At the LDA level, Al2MgO4 spinel shows a formation enthalpy of -3.39 eV atom⁻¹. Experimentally, it has a formation enthalpy of -552.6 kcal/mol (spinel, 298.15 K, equilibrium).
According to PBE+D3(BJ), TaWSe4 in No. 59 has a volume per atom of 20.5 A^3/atom.
According to PET-OMat-S (machine-learned potential), LiMgCo12P8 in No. 187 has a C44 of 95.27 GPa, a largest normal-mode wavenumber at the simulation cell's Brillouin-zone center of 458.7 cm⁻¹, a mixing energy relative to MgCo6P4 and LiCo6P4 in the P-6m2 structure of -1.489 meV per atom, a polycrystalline Poisson's ratio ν (Hill average) of 0.284, a polycrystalline P-wave velocity of 7.023 km s⁻¹ and a transverse sound velocity vt of the polycrystalline aggregate of 3.858 km s⁻¹.
According to PBEsol, the (11-20) surface of Pb3S2Se in P-3m1 (4.2 Å film) has an ionisation energy of 4.83 eV.
According to PBEsol, bismuth replacing niobium in Nb2CN in No. 164 (biaxial ε∥ = +2% on (0001), doping level 1/18) has a unit-cell edge length a of 3.073 angstrom, a lattice parameter c of 5.421 angstrom, an avg. dopant–NN distance (6 neighbors) of 2.416 angstrom and a ΔV/V (per-atom volumes) of 0.981 %.
According to PBEsol, the (100) surface of Co2NiSi6 in I4/mmm (5.7 Å film) has a DOS within ~0.2 eV of EF of 0.525 states/eV per atom.
According to PBE, Co8GeSi7 in No. 146 has a unit-cell edge length a of 6.293 angstrom and a lattice parameter c of 15.48 angstrom.
According to PBEsol, MgScSe2I in No. 119 has an average electron effective mass of 0.59 m_e.
According to PBE, VW2Ge2Si4(010) in No. 69 (thickness t = 15.9 Å) has a WF of 4.34 eV.
At the PBE+D3 level, K2RbCl3(110) in No. 139 (thickness t = 12.7 Å) shows a conduction band minimum below the vacuum level of 1.17 eV.
According to LDA, ZrSnS4(110) in No. 74 (thickness t = 10.2 Å) has an ionisation energy of 6.35 eV.
According to PBEsol, TiS2(110) in No. 122 (thickness t = 5.7 Å) (remark: doubtful: the cells may differ in a second way, such as a distortion that only some of them made, so their differences needn't come from the stated change) has a calculated direct band gap of 1.172 eV.
At the r2SCAN level, tin replacing indium (site 2 of 3) in a sheet of AlIn3Se4 (site fraction 1/9) shows a calculated widest gap in the density of states around EF of 0.796 eV and a calculated energy gap between occupied and unoccupied states of 0.506 eV.
At the PBEsol level, CaNi2Si2(100) in No. 139 (thickness t = 3.9 Å) shows a DOS within ~0.2 eV of EF of 0.785 states/eV per atom.
According to r2SCAN, lead replacing molybdenum (next to 4 Mo and 4 Ta) in TaMo5 in No. 65 (x_Pb = 10%) has a DOS within ~0.4 eV of EF of 0.578 states/eV per atom.
At the PBE level, the (010) surface of Ag2S in Cmcm (14.8 Å film) shows an ionisation energy of 5.45 eV.
At the HSEsol level, a 2D sheet of 1T-SnSe2 in No. 164 (1 monolayer) shows a calculated direct band gap of 1.764 eV. Measurements on bulk SnSe2 (CdI2 type, P-3m1) find a smallest direct gap of 1.97 eV (single crystal, 77 K, allowed direct transitions, optical absorption edge).
According to MACE-MPA-0 (machine-learned potential), Mg2SnO4 in No. 55 has a volume per atom of 11.5 A^3/atom.
According to MACE-MPA-0 (machine-learned potential), a neutral Sn vacancy in SnSi3Ge4 in R3m (32-atom cell, from the pure elements) has a formation enthalpy of 1.14 eV.
According to LDA, a neutral nitrogen monovacancy (site 2 of 4) in Ge2SiN4 in No. 9 (periodic cell with 28 atoms) has a calculated widest gap in the density of states around EF of 0.955 eV and a calculated energy gap between occupied and unoccupied states of 0.000 eV.
According to LDA, rock-salt AgCl(001) in No. 225 (thickness t = 5.4 Å) has a calculated direct band gap of 2.028 eV. In experiments on bulk AgCl (Fm-3m), the smallest direct gap is 5.15 eV (single crystal, direct transition at zone centre).
At the HSEsol level, a 2D sheet of Ti2WSe3Te3 shows a calculated band-gap energy of 0.00 eV.
According to PBE, Tl3Cl2I(11-20) in No. 187 (thickness t = 9.2 Å) has an ionisation energy of 5.31 eV.
At the SCAN level, wurtzite AlN(11-20) in No. 186 (thickness t = 9.4 Å) (remark: doubtful: it includes the strain energy of another functional's geometry) shows a γ_surf of 2.50 J m⁻².